Compound, Symmetry, Theory, Remark, Net moment [μB/atom]
Y₂Ag, I4/mmm, r2SCAN, -, 0.00
W₃Ru₅B₂, P4/mbm, r2SCAN, -, 0.00
YZnPO, R3̄m, r2SCAN, -, 0.00
PbAu₃O₆, C2/m, r2SCAN, the magnetic order is undecided, 0.08
RbErHgTe₃, Cmcm, HSE06+D3, 4f moments left out, 0.00
Zr₂PtSi₂, C2/m, r2SCAN, -, 0.00
BiCu₁₆Al₁₅Se₁₆S₁₆, C2, r2SCANh, -, 0.00
SrZn₂P₂, P3̄m1, r2SCAN, -, 0.00
Na2Mg3F8, C2/m, r2SCAN+rVV10, -, 0.00
ScVO4, P-1, r2SCAN+U, -, 0.00
Ca₂₄Mg₇SnO₃₂, Fmmm, r2SCAN, -, 0.00
HfZr, P6̄m2, r2SCAN+rVV10, -, 0.00
TiMoS₃, P2₁/m, r2SCAN, -, 0.00
Zn₃TeSe₂, Imm2, r2SCAN+rVV10, -, 0.00
Ti₄MoN₄, I4/m, r2SCAN, -, 0.00
La₁₁Au₁₂GeBi₁₆, P1, HSEsol, -, 0.00
ilmenite-type ZnTiO3, R-3, HSEsol, -, 0.00
BiCdS₂Br, C2/m, r2SCAN+rVV10, -, 0.00
Zn₁₆TiGe₈Si₇N₃₂, P1, r2SCANh, -, 0.00
Ca₃NF₃, Pm3̄m, HSE06, -, 0.00
Cu₂ZnSnTe₃Se, Cm, HSE06, -, 0.00
Pr₂₄Mg₇Mo, P4/mmm, r2SCAN, 4f moments left out, 0.00
gold(III) phosphate (AuPO₄), C2/c, HSE06, -, 0.00
Ca₃UN₄, I4/mmm, r2SCAN, -, 0.00
KLiTiO3, Cmcm, r2SCAN, -, 0.00
Pr₁₇Dy₆ScO₃₆, P1, r2SCAN, 4f moments left out, 0.00
HfZr5N5, C2/m, OFR2, -, 0.00
HgZn4Te5, R3m, HSE06+D3, -, 0.00
TlLu₇Y₈O₁₆(O₂)₈, Cm, r2SCAN, -, 0.00
barium metatantalate (BaTa₂O₆), Pbam, HSE06, -, 0.00
LaCuGe₂, Cmcm, r2SCAN+rVV10, -, 0.00
Bi₂₄Ga₇BO₄₈, Cm, r2SCANh, -, 0.00